Relaxed structures from a DFT study of interstitial H in a stack of monoclinic HfO2(010) between TiN(001) electrodes with 3.7 more O per nm²

They can include metastable forms and reference structures, such as a clean host or a free molecule. Learned potentials proposed many of the starting structures, and made any amorphous part.

A periodic cell (HHf56N60O120Ti60), relaxed in r2SCAN:
297
Lattice="10.59 0 0 3.6134 10.0883 0 -0.6001 1.0899 30.2853" pbc="T T T"
N 8.757 0.349 0.034
N 4.679 1.209 0.094
N 11.141 2.062 0.094
N 7.023 2.891 0.099
N 2.932 3.757 0.059
N 9.394 4.543 0.114
N 11.799 6.216 0.079
N 7.661 7.091 0.09
N 3.523 7.973 0.069
N 10.018 8.756 0.134
N 5.915 9.662 0.082
N 5.306 5.436 0.159
N 6.728 0.79 2.125
N 2.611 1.64 2.114
N 9.09 2.465 2.122
N 4.974 3.31 2.119
N 11.462 4.15 2.122
N 3.241 5.849 2.125
N 9.716 6.657 2.123
N 5.603 7.539 2.109
N 12.074 8.346 2.121
N 7.973 9.197 2.142
N 3.851 10.048 2.112
Ti 8.781 0.358 2.155
Ti 4.674 1.193 2.177
Ti 11.144 2.055 2.152
Ti 7.03 2.903 2.183
Ti 2.918 3.745 2.169
Ti 9.403 4.555 2.179
N 7.346 4.992 2.15
Ti 5.302 5.428 2.196
Ti 11.775 6.239 2.181
Ti 7.656 7.099 2.189
Ti 3.543 7.962 2.175
Ti 10.02 8.762 2.186
Ti 5.911 9.639 2.167
Ti 9.098 2.459 4.25
Ti 4.978 3.309 4.243
Ti 5.605 7.531 4.232
N 8.782 0.369 4.274
Ti 6.731 0.783 4.283
N 4.67 1.211 4.267
Ti 2.608 1.638 4.258
N 11.147 2.053 4.27
N 7.039 2.887 4.277
N 2.926 3.739 4.26
Ti 11.465 4.148 4.302
N 9.405 4.565 4.274
Ti 7.348 4.979 4.31
N 5.294 5.418 4.273
Ti 3.24 5.845 4.276
N 11.771 6.254 4.268
Ti 9.711 6.665 4.255
N 7.659 7.092 4.266
N 3.547 7.946 4.267
Ti 12.076 8.364 4.267
N 10.026 8.772 4.277
Ti 7.976 9.201 4.296
N 5.915 9.622 4.26
Ti 3.853 10.05 4.299
Ti 2.939 3.748 6.347
Ti 5.295 5.415 6.349
Ti 7.649 7.08 6.343
Ti 8.784 0.373 6.393
N 6.728 0.782 6.423
Ti 4.666 1.23 6.356
N 2.613 1.632 6.41
Ti 0.56 2.064 6.389
N 9.102 2.463 6.437
Ti 7.04 2.873 6.37
N 4.982 3.314 6.397
N 11.469 4.163 6.42
Ti 9.406 4.55 6.366
N 7.348 4.973 6.429
N 3.237 5.854 6.418
Ti 11.767 6.269 6.359
N 9.709 6.662 6.416
N 5.608 7.518 6.394
Ti 3.557 7.95 6.362
N 12.079 8.362 6.432
Ti 10.025 8.767 6.372
N 7.975 9.2 6.416
Ti 5.923 9.604 6.354
N 3.863 10.044 6.421
N 4.662 1.213 8.438
N 2.94 3.756 8.4
N 7.647 7.074 8.383
N 3.567 7.966 8.435
N 5.93 9.617 8.439
N 8.787 0.367 8.477
Ti 6.751 0.841 8.539
Ti 2.601 1.591 8.531
N 0.587 2.07 8.52
N 7.039 2.849 8.462
Ti 11.518 4.23 8.529
N 9.425 4.541 8.476
N 5.29 5.419 8.451
N 11.745 6.289 8.464
N 10.009 8.754 8.486
Ti 7.995 9.239 8.53
Ti 3.852 9.976 8.532
Ti 4.88 3.328 8.636
Ti 7.32 4.895 8.552
Ti 3.281 5.931 8.553
Ti 9.652 6.611 8.563
Ti 5.716 7.496 8.64
Ti 11.987 8.33 8.606
Ti 9.185 2.479 8.653
O 2.426 1.507 10.532
O 4.828 3.257 10.453
O 1.268 4.24 10.527
O 7.317 4.502 10.505
O 3.228 6.366 10.469
O 9.271 6.641 10.469
O 5.826 7.564 10.467
O 8.171 9.328 10.524
O 6.969 0.897 10.582
O 9.417 2.235 10.6
O 11.747 8.546 10.602
O 3.66 9.876 10.584
Hf 0.798 2.481 11.332
Hf 6.432 2.749 11.412
Hf 4.212 8.019 11.444
Hf 9.789 8.365 11.424
Hf 12.393 10.365 11.457
Hf 7.14 10.487 11.882
Hf 2.532 5.264 11.992
Hf 8.067 5.642 11.962
O 5.09 1.512 12.562
O 10.228 1.508 12.837
O 4.101 6.555 12.813
O 9.537 6.829 12.846
O 5.673 9.159 12.789
O 10.988 9.283 12.916
O 7.75 1.743 13.027
O 1.1 3.939 12.976
O 6.482 4.097 12.986
O 2.995 9.083 12.964
O 2.241 1.588 13.085
H 9.344 1.879 13.094
O 3.724 4.094 13.089
O 9.054 4.298 13.052
O 8.351 9.163 13.064
O 12.136 6.524 13.182
O 6.837 6.6 13.193
Hf 5.202 5.403 14.009
Hf 10.532 5.455 14.023
Hf 9.735 10.521 14.031
Hf 4.449 10.359 14.057
Hf 7.061 8.188 14.448
Hf 12.325 8.224 14.428
Hf 2.528 3.151 14.488
Hf 7.843 3.296 14.498
O 0.9 2.008 15.229
O 6.205 2.134 15.162
O 5.365 7.135 15.183
O 10.698 7.133 15.235
O 3.17 9.557 15.506
O 5.842 9.593 15.5
O 8.5 9.611 15.53
O 11.131 9.624 15.528
O 1.348 4.538 15.554
O 4.004 4.536 15.558
O 6.641 4.601 15.601
O 9.305 4.559 15.552
O 3.56 2.044 15.843
O 8.823 2.082 15.841
O 2.701 7.108 15.854
O 8.007 7.132 15.876
Hf 10.517 3.142 16.603
Hf 5.22 3.169 16.625
Hf 4.385 8.163 16.61
Hf 9.701 8.213 16.61
Hf 2.622 5.421 17.043
Hf 7.103 10.462 17.039
Hf 12.379 10.48 17.044
Hf 7.933 5.443 17.079
O 5.173 1.45 17.748
O 10.452 1.447 17.754
O 4.326 6.481 17.755
O 9.624 6.506 17.767
O 1.195 4.035 18.079
O 6.493 4.041 18.103
O 3.003 9.077 18.144
O 5.659 9.082 18.053
O 10.957 9.097 18.073
O 3.841 4.027 18.158
O 9.138 4.038 18.165
O 8.305 9.081 18.156
O 2.532 1.446 18.481
O 7.822 1.461 18.487
O 6.977 6.501 18.503
O 12.28 6.492 18.494
Hf 5.274 5.418 19.212
Hf 10.573 5.421 19.203
Hf 4.437 10.46 19.187
Hf 9.735 10.473 19.203
Hf 2.572 3.153 19.632
Hf 7.871 3.168 19.645
Hf 7.035 8.214 19.634
Hf 12.328 8.204 19.635
O 0.867 2.085 20.327
O 6.161 2.096 20.34
O 5.323 7.138 20.331
O 10.619 7.139 20.331
O 1.355 4.536 20.746
O 4.004 4.548 20.671
O 9.304 4.553 20.682
O 3.171 9.589 20.662
O 5.81 9.591 20.726
O 8.461 9.601 20.666
O 11.109 9.595 20.736
O 6.651 4.55 20.763
O 3.511 2.094 21.081
O 8.834 2.093 21.065
O 2.681 7.126 21.07
O 7.977 7.139 21.072
Hf 5.211 3.168 21.796
Hf 10.52 3.153 21.788
Hf 4.372 8.198 21.778
Hf 9.676 8.204 21.787
Hf 2.616 5.412 22.227
Hf 7.921 5.45 22.234
Hf 7.065 10.465 22.217
Hf 12.377 10.483 22.221
O -0.127 1.465 22.97
O 5.127 1.488 22.962
O 4.306 6.496 22.958
O 9.608 6.517 22.968
O 1.197 4.008 23.286
O 3.827 4.018 23.299
O 6.478 4.044 23.306
O 9.155 4.066 23.322
O 2.988 9.084 23.288
O 5.633 9.06 23.251
O 8.284 9.088 23.261
O 10.951 9.079 23.261
O 7.794 1.515 23.583
O 1.622 6.502 23.593
O 6.946 6.507 23.641
O 2.488 1.414 23.676
Hf 9.764 10.474 24.323
Hf 5.273 5.427 24.375
Hf 10.592 5.409 24.386
Hf 4.417 10.395 24.384
Hf 2.611 3.096 24.816
Hf 7.92 3.21 24.805
Hf 7.092 8.229 24.825
Hf 12.366 8.178 24.81
O 5.475 7.016 25.64
O 10.755 7.116 25.638
O 6.389 1.963 25.666
O 8.574 9.534 25.727
O 1.049 1.822 25.823
O 3.994 4.463 25.773
O 3.239 9.33 25.8
O 11.195 9.699 25.837
O 1.35 4.35 25.89
O 9.36 4.572 25.862
O 5.807 9.524 25.853
O 9.031 2.092 26.04
O 6.689 4.457 26.049
O 2.769 6.8 25.991
O 8.199 7.085 26.033
O 3.65 2.027 26.289
Hf 9.772 8.37 26.834
Hf 5.225 3.14 26.946
Hf 4.25 7.987 26.863
Hf 10.503 3.149 27.201
Hf 7.976 1.047 27.427
Hf 2.54 5.25 27.395
Hf 8.145 5.585 27.373
Hf 5.927 10.881 27.408
O 9.916 1.26 28.235
O 11.185 5.055 28.214
O 6.344 2.012 28.27
O 1.729 2.615 28.25
O 8.715 3.748 28.266
O 4.158 4.284 28.311
O 5.035 9.097 28.333
O 11.101 9.348 28.293
O 6.53 6.022 28.371
O 3.075 6.965 28.367
O 9.124 7.24 28.363
O 7.532 10.333 28.369
Ti 10.952 5.261 30.122
Ti 6.635 6.104 30.182
Ti 11.422 9.371 30.244
Ti 7.473 10.275 30.179
Ti 3.166 11.118 30.158
Ti 6.149 1.919 30.273
Ti 1.975 2.678 30.262
Ti 8.511 3.63 30.265
Ti 4.358 4.358 30.281
Ti 2.695 6.988 30.266
Ti 9.075 7.665 30.277
Ti 5.038 8.702 30.258

A periodic cell (HHf56N60O120Ti60), relaxed in r2SCAN:
297
Lattice="10.59 0 0 3.6134 10.0883 0 -0.6001 1.0899 30.2853" pbc="T T T"
N 8.743 0.364 0.052
N 4.659 1.224 0.105
N 11.13 2.075 0.109
N 7.014 2.901 0.104
N 2.921 3.761 0.071
N 9.385 4.55 0.127
N 11.784 6.225 0.079
N 7.647 7.103 0.093
N 3.512 7.982 0.068
N 10.005 8.76 0.136
N 5.9 9.672 0.095
N 5.293 5.45 0.158
N 6.712 0.801 2.116
N 2.595 1.652 2.117
N 9.078 2.478 2.119
N 4.961 3.322 2.119
N 11.449 4.161 2.123
N 7.332 5.003 2.144
N 3.227 5.858 2.116
N 9.7 6.666 2.113
N 5.589 7.551 2.104
N 12.061 8.356 2.104
N 7.957 9.21 2.138
N 3.838 10.06 2.104
Ti 8.767 0.37 2.162
Ti 4.658 1.208 2.184
Ti 11.128 2.071 2.165
Ti 7.018 2.913 2.19
Ti 2.904 3.756 2.173
Ti 9.393 4.567 2.186
Ti 5.287 5.442 2.196
Ti 11.762 6.247 2.182
Ti 7.643 7.108 2.191
Ti 3.528 7.971 2.175
Ti 10.004 8.774 2.191
Ti 5.897 9.649 2.177
Ti 4.962 3.318 4.246
Ti 5.59 7.545 4.239
Ti 12.062 8.377 4.234
N 8.766 0.382 4.272
Ti 6.714 0.797 4.255
N 4.654 1.222 4.274
Ti 2.59 1.652 4.28
N 11.131 2.066 4.278
Ti 9.081 2.473 4.266
N 7.022 2.898 4.282
N 2.91 3.751 4.264
Ti 11.45 4.159 4.301
N 9.39 4.577 4.271
Ti 7.331 4.99 4.29
N 5.278 5.429 4.27
Ti 3.226 5.858 4.26
N 11.755 6.27 4.263
Ti 9.695 6.678 4.254
N 7.643 7.106 4.258
N 3.531 7.96 4.262
N 10.01 8.785 4.277
Ti 7.957 9.217 4.283
N 5.897 9.637 4.266
Ti 3.838 10.064 4.273
Ti 5.281 5.422 6.338
Ti 11.753 6.302 6.342
Ti 7.639 7.101 6.328
Ti 3.529 7.975 6.347
Ti 8.766 0.367 6.379
N 6.71 0.792 6.421
Ti 4.648 1.234 6.364
N 2.592 1.649 6.436
Ti 0.538 2.075 6.39
N 9.081 2.477 6.437
Ti 7.018 2.873 6.369
N 4.965 3.322 6.395
Ti 2.922 3.758 6.355
N 11.45 4.183 6.42
Ti 9.383 4.571 6.355
N 7.329 4.982 6.425
N 3.223 5.87 6.408
N 9.696 6.682 6.404
N 5.59 7.532 6.38
N 12.063 8.376 6.394
Ti 10.02 8.79 6.356
N 7.958 9.214 6.419
Ti 5.9 9.63 6.353
N 3.843 10.063 6.423
N 8.764 0.363 8.419
N 4.644 1.216 8.443
N 2.922 3.783 8.398
N 9.402 4.57 8.447
N 5.274 5.429 8.428
N 11.727 6.328 8.428
N 7.636 7.082 8.35
N 3.542 7.975 8.397
N 5.906 9.641 8.438
N 7.014 2.85 8.469
Ti 11.492 4.288 8.535
N 10.004 8.772 8.469
Ti 2.572 1.604 8.566
N 0.556 2.107 8.6
Ti 7.304 4.93 8.586
Ti 3.264 5.941 8.585
Ti 9.629 6.639 8.569
Ti 5.702 7.499 8.616
Ti 7.97 9.261 8.582
Ti 3.81 9.967 8.643
Ti 6.753 0.817 8.665
Ti 9.131 2.495 8.665
Ti 4.872 3.341 8.662
Ti 11.978 8.351 8.789
O 3.216 6.364 10.431
O 9.238 6.659 10.433
O 5.881 7.535 10.406
O 4.841 3.281 10.453
O 11.808 4.381 10.472
O 7.309 4.553 10.47
O 8.142 9.322 10.505
O 3.595 9.794 10.516
O 6.973 0.833 10.565
O 2.376 1.563 10.6
O 9.25 2.319 10.57
O 11.711 8.496 10.623
Hf 0.642 2.555 11.132
Hf 6.493 2.718 11.382
Hf 9.769 8.37 11.431
Hf 4.284 7.99 11.454
Hf 12.478 10.411 11.949
Hf 7.102 10.51 11.923
Hf 2.582 5.217 12
Hf 8.092 5.622 11.988
O 5.135 1.485 12.482
O 10.554 1.384 12.578
O 4.22 6.424 12.694
O 5.65 9.124 12.749
O 9.597 6.794 12.797
O 1.175 3.862 12.914
O 6.549 4.105 12.938
O 3.073 8.831 12.908
O 10.945 9.225 12.949
O 7.662 1.774 12.963
O 9.118 4.273 13.035
O 8.341 9.145 13.047
O 3.769 4.036 13.123
O 12.223 6.47 13.216
O 6.89 6.593 13.214
O 2.549 1.385 13.436
H 12.668 10.427 13.874
Hf 5.25 5.352 14.011
Hf 10.598 5.436 14.014
Hf 9.693 10.526 14.028
Hf 4.38 10.399 14.059
Hf 12.335 8.293 14.445
Hf 2.564 3.114 14.504
Hf 7.902 3.247 14.462
Hf 7.035 8.207 14.451
O 6.17 2.146 15.114
O 0.825 2.037 15.186
O 5.354 7.108 15.154
O 10.698 7.146 15.2
O 9.329 4.553 15.537
O 5.827 9.559 15.55
O 8.475 9.62 15.519
O 1.357 4.532 15.557
O 4.037 4.532 15.575
O 6.69 4.566 15.579
O 3.202 9.516 15.587
O 11.088 9.631 15.583
O 8.783 2.089 15.901
O 2.694 7.109 15.878
O 7.998 7.143 15.884
O 3.518 2.086 15.977
Hf 10.517 3.146 16.611
Hf 5.24 3.153 16.636
Hf 4.412 8.142 16.609
Hf 9.706 8.209 16.596
Hf 2.639 5.416 17.031
Hf 7.1 10.444 17.05
Hf 7.949 5.434 17.055
Hf 12.392 10.461 17.059
O 5.217 1.418 17.736
O 9.653 6.488 17.743
O 10.479 1.435 17.752
O 4.346 6.459 17.762
O 1.209 4.02 18.087
O 6.509 4.03 18.104
O 5.669 9.062 18.087
O 10.968 9.072 18.094
O 3.862 4.014 18.181
O 9.147 4.033 18.171
O 3.02 9.064 18.182
O 8.318 9.063 18.164
O 2.558 1.414 18.531
O 7.852 1.434 18.528
O 6.999 6.481 18.511
O 12.299 6.47 18.515
Hf 5.284 5.404 19.21
Hf 10.583 5.415 19.195
Hf 4.442 10.448 19.194
Hf 9.746 10.456 19.204
Hf 2.58 3.146 19.628
Hf 7.878 3.159 19.643
Hf 7.039 8.202 19.628
Hf 12.336 8.193 19.633
O 0.866 2.078 20.336
O 6.16 2.087 20.342
O 5.331 7.123 20.34
O 10.617 7.126 20.335
O 4.013 4.543 20.687
O 9.311 4.546 20.688
O 3.176 9.588 20.686
O 5.815 9.576 20.746
O 8.465 9.594 20.675
O 1.359 4.528 20.757
O 6.659 4.536 20.775
O 11.114 9.581 20.755
O 3.511 2.094 21.103
O 8.831 2.092 21.086
O 2.688 7.121 21.084
O 7.982 7.133 21.084
Hf 10.526 3.145 21.784
Hf 5.218 3.157 21.793
Hf 4.381 8.19 21.774
Hf 9.682 8.194 21.782
Hf 2.622 5.404 22.219
Hf 7.927 5.442 22.228
Hf 7.071 10.457 22.214
Hf 12.383 10.473 22.219
O -0.125 1.461 22.984
O 5.131 1.485 22.979
O 4.308 6.493 22.969
O 9.612 6.512 22.978
O 1.2 3.997 23.298
O 3.83 4.014 23.309
O 6.479 4.033 23.321
O 9.157 4.061 23.33
O 5.637 9.049 23.265
O 2.992 9.077 23.298
O 8.29 9.083 23.27
O 10.954 9.068 23.274
O 7.794 1.504 23.597
O 1.625 6.49 23.599
O 6.948 6.497 23.646
O 2.491 1.401 23.688
Hf 9.764 10.461 24.322
Hf 5.271 5.425 24.369
Hf 10.594 5.404 24.381
Hf 4.416 10.387 24.38
Hf 2.61 3.094 24.802
Hf 7.922 3.203 24.794
Hf 7.092 8.224 24.815
Hf 12.371 8.17 24.802
O 6.41 1.937 25.703
O 5.486 7.004 25.651
O 10.77 7.1 25.651
O 8.576 9.525 25.738
O 1.048 1.812 25.835
O 3.996 4.457 25.78
O 3.24 9.325 25.806
O 11.197 9.682 25.841
O 1.352 4.338 25.899
O 9.363 4.566 25.869
O 5.808 9.509 25.863
O 9.036 2.093 26.041
O 2.788 6.793 25.984
O 8.21 7.076 26.024
O 6.692 4.444 26.061
O 3.651 2.021 26.287
Hf 9.775 8.354 26.83
Hf 5.22 3.134 26.945
Hf 4.258 7.986 26.859
Hf 10.498 3.146 27.187
Hf 8.112 5.578 27.348
Hf 7.945 1.044 27.397
Hf 2.548 5.256 27.378
Hf 5.932 10.881 27.392
O 9.883 1.27 28.244
O 11.194 5.057 28.219
O 6.337 2.021 28.285
O 1.717 2.604 28.264
O 8.715 3.769 28.278
O 4.152 4.283 28.315
O 5.027 9.108 28.338
O 11.083 9.357 28.3
O 6.517 6.032 28.376
O 3.066 6.97 28.367
O 9.107 7.236 28.366
O 7.527 10.349 28.381
Ti 10.942 5.269 30.106
Ti 1.964 2.681 30.243
Ti 8.498 3.646 30.243
Ti 6.623 6.114 30.187
Ti 5.026 8.712 30.245
Ti 11.405 9.379 30.241
Ti 7.461 10.283 30.186
Ti 3.148 11.128 30.152
Ti 6.141 1.931 30.279
Ti 4.343 4.365 30.278
Ti 2.686 7.003 30.261
Ti 9.064 7.679 30.257

A periodic cell (HHf56N60O120Ti60), relaxed in r2SCAN:
297
Lattice="10.59 0 0 3.6134 10.0883 0 -0.6001 1.0899 30.2853" pbc="T T T"
N 8.738 0.351 0.039
Ti 4.936 3.267 -0.002
N 4.655 1.21 0.098
N 11.122 2.062 0.101
N 7.006 2.888 0.102
N 2.914 3.752 0.061
N 9.375 4.54 0.115
N 11.779 6.214 0.081
N 7.641 7.089 0.094
N 3.505 7.972 0.073
N 10.001 8.753 0.137
N 5.894 9.66 0.088
N 5.286 5.436 0.16
N 6.706 0.788 2.124
N 2.587 1.639 2.122
Ti 11.121 2.054 2.147
N 9.07 2.463 2.128
N 4.953 3.308 2.121
N 11.441 4.147 2.129
N 7.324 4.989 2.149
N 3.219 5.846 2.124
N 9.694 6.654 2.121
N 5.581 7.537 2.108
N 12.054 8.344 2.118
N 7.951 9.195 2.14
N 3.829 10.048 2.115
Ti 8.76 0.359 2.157
Ti 4.652 1.194 2.178
Ti 7.008 2.9 2.185
Ti 2.896 3.74 2.17
Ti 9.384 4.551 2.182
Ti 5.28 5.427 2.197
Ti 11.754 6.237 2.182
Ti 7.634 7.094 2.192
Ti 3.521 7.96 2.177
Ti 9.997 8.759 2.19
Ti 5.887 9.641 2.174
Ti 4.951 3.307 4.244
Ti 5.578 7.527 4.236
N 8.756 0.366 4.271
Ti 6.705 0.783 4.277
N 4.645 1.207 4.267
Ti 2.581 1.64 4.277
N 11.122 2.053 4.281
Ti 9.073 2.455 4.271
N 7.011 2.886 4.277
N 2.9 3.736 4.268
Ti 11.442 4.139 4.306
N 9.38 4.563 4.274
Ti 7.32 4.977 4.3
N 5.268 5.416 4.274
Ti 3.215 5.841 4.27
N 11.746 6.252 4.268
Ti 9.688 6.661 4.256
N 7.634 7.09 4.264
N 3.522 7.943 4.267
Ti 12.053 8.361 4.256
N 10.002 8.768 4.276
Ti 7.951 9.197 4.284
N 5.89 9.62 4.262
Ti 3.828 10.053 4.297
Ti 5.266 5.419 6.344
Ti 7.622 7.081 6.336
Ti 5.903 9.591 6.346
Ti 8.748 0.355 6.385
N 6.698 0.775 6.421
Ti 4.639 1.213 6.356
N 2.589 1.627 6.413
Ti 0.534 2.06 6.429
N 9.065 2.463 6.43
Ti 7.001 2.874 6.368
N 4.954 3.31 6.397
Ti 2.918 3.751 6.364
N 11.441 4.163 6.421
Ti 9.373 4.565 6.362
N 7.316 4.974 6.428
N 3.21 5.853 6.419
Ti 11.743 6.266 6.355
N 9.683 6.662 6.412
N 5.577 7.514 6.392
Ti 3.525 7.95 6.356
N 12.052 8.356 6.424
Ti 9.997 8.757 6.36
N 7.95 9.191 6.418
N 3.834 10.044 6.419
N 8.752 0.35 8.428
N 4.642 1.192 8.442
N 2.921 3.765 8.402
N 5.259 5.422 8.447
N 7.617 7.072 8.389
N 3.53 7.976 8.448
N 5.906 9.612 8.422
Ti 2.636 1.548 8.499
N 6.993 2.847 8.478
Ti 11.482 4.27 8.517
N 9.385 4.555 8.454
N 11.717 6.293 8.466
N 9.99 8.745 8.485
Ti 3.807 9.965 8.518
Ti 6.7 0.794 8.555
N 0.548 2.079 8.62
Ti 9.048 2.495 8.563
Ti 7.289 4.935 8.572
Ti 3.252 5.923 8.587
Ti 9.631 6.617 8.571
Ti 5.668 7.504 8.639
Ti 7.967 9.203 8.574
Ti 4.881 3.336 8.652
Ti 11.976 8.337 8.653
O 5.74 7.603 10.446
O 2.482 1.455 10.538
O 9.122 2.236 10.543
O 4.868 3.251 10.455
O 1.2 4.171 10.527
O 7.309 4.566 10.482
O 3.183 6.337 10.466
O 9.29 6.628 10.466
O 8.155 9.267 10.521
O 6.91 0.793 10.573
O 11.79 8.555 10.614
O 3.642 10.01 10.574
Hf 0.638 2.277 10.772
Hf 6.514 2.72 11.358
Hf 9.801 8.354 11.429
Hf 4.146 8.046 11.456
Hf 12.345 10.425 11.576
Hf 7.163 10.493 11.917
Hf 2.524 5.205 12.013
Hf 8.123 5.592 11.995
O 5.17 1.491 12.506
O 10.433 1.591 12.653
O 4.13 6.561 12.787
O 9.578 6.793 12.842
O 5.641 9.147 12.755
O 6.559 4.08 12.945
O 10.988 9.248 12.933
O 7.759 1.682 13.018
H 10.186 2.462 13.02
O 2.987 9.178 12.962
O 1.186 4.001 13.099
O 3.789 4.087 13.08
O 9.139 4.226 13.055
O 8.369 9.137 13.058
O 6.882 6.589 13.184
O 12.185 6.554 13.178
O 2.551 1.448 13.374
Hf 5.248 5.394 13.981
Hf 9.74 10.521 14.017
Hf 10.597 5.447 14.052
Hf 4.505 10.406 14.055
Hf 7.071 8.187 14.447
Hf 12.351 8.232 14.441
Hf 2.58 3.169 14.498
Hf 7.882 3.244 14.478
O 6.195 2.136 15.135
O 0.856 2.063 15.167
O 5.388 7.124 15.168
O 10.734 7.148 15.243
O 4.042 4.55 15.549
O 3.206 9.566 15.501
O 5.852 9.583 15.519
O 8.505 9.618 15.529
O 11.152 9.635 15.536
O 1.367 4.555 15.631
O 6.681 4.582 15.575
O 9.327 4.553 15.55
O 8.826 2.084 15.872
O 2.728 7.117 15.867
O 8.029 7.135 15.87
O 3.533 2.097 15.965
Hf 5.245 3.17 16.627
Hf 10.541 3.158 16.621
Hf 4.416 8.168 16.601
Hf 9.721 8.22 16.609
Hf 7.128 10.465 17.05
Hf 12.411 10.475 17.046
Hf 2.656 5.424 17.057
Hf 7.957 5.436 17.061
O 5.227 1.437 17.739
O 10.504 1.438 17.738
O 4.366 6.487 17.756
O 9.653 6.5 17.756
O 1.22 4.024 18.118
O 6.521 4.041 18.099
O 5.687 9.079 18.064
O 10.985 9.091 18.077
O 3.873 4.033 18.172
O 9.161 4.037 18.167
O 3.033 9.073 18.151
O 8.336 9.076 18.165
O 2.577 1.427 18.529
O 7.868 1.448 18.511
O 7.011 6.494 18.506
O 12.306 6.488 18.507
Hf 5.3 5.419 19.211
Hf 10.591 5.424 19.205
Hf 4.464 10.458 19.193
Hf 9.763 10.468 19.206
Hf 2.592 3.156 19.637
Hf 7.892 3.167 19.645
Hf 7.056 8.212 19.631
Hf 12.351 8.206 19.635
O 0.881 2.084 20.335
O 6.176 2.097 20.339
O 5.344 7.135 20.336
O 10.636 7.141 20.334
O 4.024 4.55 20.679
O 9.322 4.553 20.685
O 3.19 9.591 20.669
O 5.829 9.585 20.738
O 8.48 9.602 20.673
O 11.129 9.592 20.745
O 1.37 4.537 20.764
O 6.67 4.547 20.768
O 3.524 2.099 21.103
O 8.845 2.097 21.079
O 2.699 7.127 21.077
O 7.995 7.139 21.079
Hf 5.228 3.166 21.796
Hf 10.537 3.152 21.79
Hf 4.391 8.195 21.777
Hf 9.692 8.202 21.787
Hf 2.632 5.412 22.228
Hf 7.936 5.449 22.234
Hf 7.082 10.463 22.219
Hf 12.393 10.483 22.224
O -0.113 1.464 22.978
O 5.144 1.487 22.971
O 4.32 6.497 22.965
O 9.621 6.516 22.974
O 1.21 4.002 23.299
O 3.84 4.017 23.306
O 6.49 4.04 23.313
O 9.166 4.065 23.328
O 3 9.081 23.292
O 5.646 9.056 23.259
O 8.298 9.086 23.268
O 10.963 9.076 23.269
O 7.805 1.51 23.593
O 1.632 6.498 23.598
O 6.957 6.503 23.645
O 2.503 1.407 23.688
Hf 9.774 10.469 24.326
Hf 5.281 5.424 24.375
Hf 10.601 5.406 24.388
Hf 4.426 10.39 24.384
Hf 2.616 3.096 24.812
Hf 7.928 3.209 24.803
Hf 7.099 8.227 24.823
Hf 12.374 8.175 24.807
O 5.484 7.012 25.645
O 10.767 7.109 25.645
O 6.404 1.953 25.687
O 8.581 9.53 25.734
O 1.051 1.817 25.83
O 3.997 4.462 25.777
O 3.247 9.324 25.802
O 11.202 9.69 25.842
O 1.352 4.343 25.898
O 9.363 4.57 25.867
O 5.813 9.516 25.861
O 9.036 2.09 26.043
O 2.778 6.795 25.992
O 8.207 7.079 26.032
O 6.692 4.454 26.053
O 3.652 2.025 26.296
Hf 9.776 8.361 26.834
Hf 5.223 3.141 26.948
Hf 4.254 7.981 26.861
Hf 10.499 3.144 27.198
Hf 7.959 1.049 27.417
Hf 2.537 5.25 27.394
Hf 8.133 5.58 27.368
Hf 5.928 10.881 27.402
O 9.897 1.259 28.242
O 11.177 5.053 28.218
O 6.329 2.01 28.278
O 1.718 2.608 28.259
O 8.704 3.747 28.27
O 4.149 4.283 28.314
O 5.025 9.098 28.338
O 11.086 9.352 28.299
O 6.519 6.022 28.371
O 3.062 6.967 28.37
O 9.111 7.24 28.367
O 7.523 10.33 28.378
Ti 10.936 5.258 30.121
Ti 6.616 6.102 30.182
Ti 5.019 8.702 30.25
Ti 11.4 9.371 30.244
Ti 7.454 10.272 30.185
Ti 3.145 11.117 30.158
Ti 6.132 1.918 30.274
Ti 1.96 2.673 30.259
Ti 8.49 3.63 30.257
Ti 2.678 6.99 30.264
Ti 9.056 7.663 30.269
